Computed values

crystal  symmetry  system  functional  result
HfCo3Al2  No. 164  neutral Hf antisite on the Al site (Hf_Al) (next to 3 Al, 8 Co and 3 Hf), 36-atom cell  BEEF-vdW  density of states within about 0.4 eV of the Fermi energy 0.498 states/eV per atom; near-E_F spin polarization 35.46 %; net spin magnetization integrated over the cell 6.981 μB; largest local magnetic moment (spin contribution) 0.589 μB
Ir2CuO6  P42/mnm  S substituting for O (site 1 of 2), 1 in 24  r²SCAN  substitutional energy 1.90 eV
FeIr2Rh(100) surface  No. 119  7.5 Å film  r²SCAN  computed band gap E_g 0.00 eV
Sc3GaO  No. 194  neutral O vacancy (V_O), 30-atom cell  r2SCAN+rVV10  density of states within about 0.4 eV of the Fermi energy 0.844 states/eV per atom